At the r²SCAN level, a Zn atom (bonded to 4 O; 3.87 Å from the defect) at an O vacancy holding one H (charge -1; as H on metal; the missing O was bonded to 5 Zn; nearest metals Zn at 2.0 Å, Zn at 2.0 Å, Zn at 2.2 Å, Zn at 2.4 Å and Zn at 2.5 Å) in amorphous Ga-Zn oxide (Ga:Zn = 1:5) (remark: not checked against measurements; a learned potential made the glass; it may ionize in a larger cell; metals trap two of the electrons, and in HSE06 such forms are almost never as stable as charge +1; without the cell's charged background, about 0.2 eV higher per unit of positive charge; with the core hole its sign may differ) shows a Zn 1s binding energy shift in the initial-state approximation, relative to the Zn mean in the pristine film of -0.50 eV and an initial-state chemical shift of the Zn 1s XPS binding energy from the same atom's defect-free value of 0.00 eV.